DFT results

pristine Rh(111), band of the skeletal bend at C bonded to Ni, O and Rh (mixed with the skeletal bend at Ni bonded to three C and three Rh; skeletal bend at Rh bonded to C, Ni and 9 Rh; the higher in wavenumber of 2 such; 3 modes per cell) at the reacting site after the step Ni(CO)4 → Ni(CO)3* + CO*, supercell cross-section 1.0 nm² by r²SCAN+rVV10 (remark: such values missed their lab check in r2SCAN+rVV10; the product may have lower forms) → harmonic wave number of the lowest-energy mode in the band 400 1/cm, highest harmonic frequency in the band 408 1/cm
free-standing (-111) slab of monoclinic (P21/c) HfO2 with 6 cation layers, 2 H2O per side, doping 2 Al_Hf and 1 V_O per 44 Å² cell, dopants far from both faces in the middle layers by r²SCAN+rVV10 (remark: not checked against measurements) → layer-resolved mean bond-vector change on doping, cation layer 1 from either surface, face-averaged 0.06 angstrom, layer-resolved mean bond-vector change on doping, cation layer 2 from either surface, face-averaged 0.12 angstrom, layer-resolved mean bond-vector change on doping, cation layer 3 from either surface, face-averaged 0.36 angstrom
non-crystalline Si2N2O with functional groups at areal densities of 1.7 nm⁻² (NH2), 3.4 nm⁻² (OH) and 3.4 nm⁻² (NH), etch step (*N)(*O)2Si(NH2) + HF(g) → (*O)2SiF(NH2) + *NH (HF breaking the Si-N back bond), site: Si, initial bonds: O 1.63 Å, O 1.64 Å, N 1.71 Å, N 1.72 Å, bond broken: 1.72 Å, cell area: 1.18 nm² by rev-vdW-DF2//r²SCAN+rVV10 (remark: not checked against measurements; its edge-sharing tetrahedra may be unusually reactive; one patch of a glass that a learned potential made; one site of one small amorphous model; the surface is metastable, as it has a lower form) → reaction energy from separated reactants to product -0.50 eV
hydroxylated monoclinic HfO2(-111), with 2.3 terminal OH, 2.3 bridging OH and 2.3 H2O per nm², reaction O-H* + Hf(NEtMe)4 → O-Hf(NEtMe)3* + HNEtMe (first ligand exchange), slab area 1.31 nm² per cell by transition-state theory on rev-vdW-DF2//r²SCAN+rVV10 (remark: r2SCAN+rVV10 missed its lab check on barriers; other bonds change too; the products lie above the transition state) → log10 k for the surface reaction of the adsorbed reactant (k in s⁻¹, 100 °C) 11.9, log10 k for the surface reaction of the adsorbed reactant (k in s⁻¹, 200 °C) 12.0, log10 k for the surface reaction of the adsorbed reactant (k in s⁻¹, 300 °C) 12.1, log10 k for the surface reaction of the adsorbed reactant (k in s⁻¹, 400 °C) 12.2
monoclinic Ga2O3, S-vacancy pair (S_O–V_O), at O sites with 3 Ga neighbors (average 1.91 Å) and 3 Ga neighbors (average 1.87 Å), spin moment 1 μB in the +1 charge state and 0 μB in the 0 charge state, with the +1 charge state in a metastable structure by DD-r²SCAN + one-dimensional multiphonon theory with HSE06 coupling (remark: one charge is never the lowest (negative U); other routes probably dominate; such values missed their lab check badly, and real capture can be far faster) → electron-capture cross section of the +1 charge state at room temperature, direct multiphonon process 7e-17 cm²
α-cristobalite SiO2(101) slab bearing 4.9 single silanols (≡Si-OH) per square nanometer of surface, band of the antisymmetric Si-C stretch of CH3 bonded to Si (mixed with the motion of the slab's own bonds; rock of CH3 bonded to Si; 2 modes per cell) at the reacting site before the step O-SiMe3* + AlMe3 → O-AlMe2* + SiMe4 (earlier: SiMe3(NMe2) binds at O-H and loses NMe2 as HNMe2), supercell cross-section 1.6 nm² by rev-vdW-DF2 → average bond length for the stretching mode 1.870 angstrom
orthorhombic ZrSi2 (Cmcm, No. 63), migration of the P interstitial, stable configuration: substitutional P on the Si sublattice plus the ejected Si atom by PBEsol on rescaled r²SCAN geometries (remark: not checked against measurements; a lower path may have been missed) → diffusion barrier along [100] without ZPE correction 1.01 eV, diffusion barrier along [100] with r2SCAN zero-point correction 1.00 eV
sapphire (Al2O3), C interstitial, charge state -2 by r²SCAN → C self-force constant along the softest principal axis 19.7 eV/Å², on-site IFC of C (intermediate axis) 29.4 eV/Å², largest eigenvalue of the on-site force-constant matrix of C 36.4 eV/Å²